Relaxed structures from a DFT study of W on Se's site in free-standing monolayer 2H-MoSe2

They can include metastable forms and reference structures, such as a clean host or a free molecule. Learned potentials proposed many of the starting structures, and made any amorphous part.

A slab (Mo36Se71W, charge -2, net moment 2 μB), relaxed in rev-vdW-DF2:
108
Lattice="19.8217 0 0 -9.9108 17.1661 0 0 0 19" pbc="T T F"
Se 1.668 4.981 7.692
Se 8.085 16.093 7.693
Se 3.314 7.72 7.846
Se 6.535 13.297 7.846
Se 0.106 1.846 7.935
Se 3.365 1.878 7.864
Se 6.621 1.91 7.935
Se 9.926 1.907 7.946
Se 13.239 1.904 7.93
Se 16.573 1.889 7.906
Se -1.608 4.73 7.906
Se 14.916 4.74 7.949
Se 4.972 4.773 7.889
Se 8.287 4.757 7.921
Se 11.6 4.754 7.942
Se -3.289 7.61 7.931
Se 6.623 7.632 7.887
Se 9.941 7.612 7.919
Se 13.246 7.604 7.942
Se -0.018 7.687 7.886
Se -4.948 10.477 7.946
Se -1.673 10.513 7.925
Se 1.621 10.532 7.886
Se 4.933 10.504 7.872
Se 8.264 10.475 7.887
Se 11.586 10.471 7.922
Se -6.603 13.337 7.935
Se 9.915 13.334 7.888
Se -0.035 13.372 7.925
Se 3.252 13.358 7.886
Se -8.204 16.173 7.864
Se -4.95 16.209 7.943
Se 1.622 16.22 7.925
Se 4.897 16.2 7.886
Se -3.322 13.362 7.952
Se -1.671 16.223 7.952
Mo 1.808 3.156 9.4
Mo 9.736 16.884 9.4
Mo 0.055 5.761 9.523
Mo 3.303 5.827 9.501
Mo 1.658 8.629 9.547
Mo 4.958 8.612 9.545
Mo 6.584 11.428 9.545
Mo 4.919 14.277 9.547
Mo 8.169 14.253 9.502
Mo 6.602 17.099 9.524
Mo 6.592 0.009 9.624
Mo 9.904 0.001 9.616
Mo -1.554 2.805 9.58
Mo 14.917 2.816 9.597
Mo 4.951 2.866 9.57
Mo 8.268 2.864 9.608
Mo 11.591 2.85 9.614
Mo -3.24 5.701 9.597
Mo 6.621 5.733 9.561
Mo 9.934 5.714 9.599
Mo 13.254 5.699 9.615
Mo -4.932 8.564 9.614
Mo -1.654 8.604 9.589
Mo 8.269 8.577 9.566
Mo 11.581 8.567 9.599
Mo -3.308 11.45 9.616
Mo 9.908 11.426 9.561
Mo 13.217 11.434 9.609
Mo -0.014 11.463 9.589
Mo 3.283 11.456 9.559
Mo -4.971 14.313 9.625
Mo -1.666 14.313 9.619
Mo 1.628 14.308 9.589
Mo 11.556 14.306 9.57
Mo -6.582 17.15 9.616
Mo 3.285 17.157 9.589
W 0.607 1.559 10.782
Se 16.644 1.833 11.239
Se -1.524 4.697 11.238
Se 4.928 4.814 11.198
Se 1.688 4.865 11.212
Se 0.022 7.645 11.22
Se 6.602 7.64 11.226
Se 3.31 7.677 11.218
Se 1.649 10.506 11.243
Se 4.943 10.498 11.226
Se 8.247 10.489 11.226
Se 3.289 13.347 11.243
Se 6.57 13.322 11.217
Se 9.857 13.351 11.198
Se 8.194 16.133 11.212
Se 4.954 16.186 11.22
Se 3.218 1.946 11.272
Se 6.585 1.937 11.275
Se 9.921 1.912 11.282
Se 13.258 1.886 11.275
Se 14.937 4.728 11.268
Se 8.255 4.783 11.259
Se 11.588 4.76 11.28
Se -3.263 7.602 11.275
Se 9.913 7.628 11.258
Se 13.234 7.611 11.28
Se -4.954 10.479 11.283
Se -1.648 10.496 11.274
Se 11.548 10.486 11.259
Se -6.644 13.355 11.275
Se -3.319 13.355 11.292
Se -0.007 13.356 11.275
Se -4.961 16.216 11.308
Se -1.663 16.224 11.292
Se 1.649 16.206 11.274
Se -8.336 16.265 11.272
